HSE06 run on 2H-aluminium nitride, palladium replacing aluminum, charge -1, spin 1, about Cs symmetry, nucleus: Pd with 4 N at 2.13 to 2.16 Å, part of the defect and with the most spin finished: spin density integrated over the atom's Voronoi cell = 1.168 electrons, l = 0 projected spin population in the atom's PAW sphere = -0.001 electrons, p-projected spin magnetization within the atom's PAW sphere = 0.031 electrons, integrated d spin density inside the atomic PAW sphere = 1.031 electrons, f-electron spin density integrated over the atomic PAW sphere = 0.001 electrons
DD-PBE0 on HSE06 geometries run on hafnium dioxide (space group Pca2_1), complex of hydrogen in an interstitial position and yttrium replacing hafnium, charge +1, spin 1/2, about C1 symmetry, nucleus: Hf with 7 O at 2.09 to 2.25 Å, 2.1 Å from the atom with the most spin (remark: the electron may be partly the host's own) finished: spin density integrated over the atom's Voronoi cell = -0.010 electrons
r2SCAN on HSE06 geometries run on 4H-carborundum (space group P6_3mc), complex of oxygen in an interstitial position and sulfur replacing carbon, 4H polytype, charge +1, spin 1/2, on the quasi-cubic site of C, about C1 symmetry, nucleus: Si with 1 O at 1.78 Å and 4 C at 1.90 to 1.95 Å, 1.9 Å from the atom with the most spin (remark: this charge is never the stable one) finished: spin density integrated over the atom's Voronoi cell = -0.009 electrons
r2SCAN on HSE06 geometries run on HfZrO4 (space group Pc), La on Hf's site next to La on Zr's site, polar orthorhombic phase, Hf and Zr in alternate (001) planes, charge -1, spin 1/2, about C1 symmetry, nucleus: La with 8 O at 2.21 to 3.02 Å, part of the defect, 4.71 Å from the atom with the most spin (remark: this charge is never the stable one; the defect's images may have set the spin's place) finished: spin density integrated over the atom's Voronoi cell = 0.009 electrons
HSE06 run on magnesium monoxide (space group Fm-3m), complex of titanium replacing magnesium and boron replacing magnesium, charge -1, spin 1, about Cs symmetry, nucleus: Ti with 6 O at 2.08 to 2.28 Å and 1 B at 2.17 Å, part of the defect and with the most spin finished: spin density integrated over the atom's Voronoi cell = 1.298 electrons, l = 0 projected spin population in the atom's PAW sphere = 0.008 electrons, p-projected spin magnetization within the atom's PAW sphere = 0.010 electrons, integrated d spin density inside the atomic PAW sphere = 1.250 electrons
r2SCAN on HSE06 geometries run on zinc-blende Si0.5Ge0.5 (space group F-43m), rhenium replacing silicon, an ordered alloy, charge 0, spin 1/2, about D2d symmetry, nucleus: Ge with 3 Si at 2.41 Å and 1 Re at 2.42 Å, 2.42 Å from the atom with the most spin, mean of 4 alike finished: spin density integrated over the atom's Voronoi cell = -0.009 electrons
r2SCAN on HSE06 geometries run on hafnon (hafnium(IV) silicate), nickel replacing hafnium, charge -2, spin 1, about C2v symmetry, nucleus: Si with 4 O at 1.61 to 1.63 Å, 2.71 Å from the atom with the most spin finished: spin density integrated over the atom's Voronoi cell = 0.001 electrons
DD-PBE0 on HSE06 geometries run on α-quartz silicon(IV) oxide (space group P3_221), complex of phosphorus replacing silicon and hafnium replacing silicon, charge 0, spin 1/2, about C1 symmetry, nucleus: P with 4 O at 1.58 to 1.73 Å, part of the defect and with the most spin (remark: this charge is never the stable one) finished: spin density integrated over the atom's Voronoi cell = 0.561 electrons